Computed values

* NiPt2P6 (Pbca): the study of doping limits (r2SCAN, against HSE06's band edges) EF − EV at the p-type doping limit -0.43 eV, n-type doping limit below the conduction band minimum -2.41 eV
* NbMnCo3Si (R3m, #160), (11-20) surface plane: r2SCAN surface energy γ 2.46 J/m²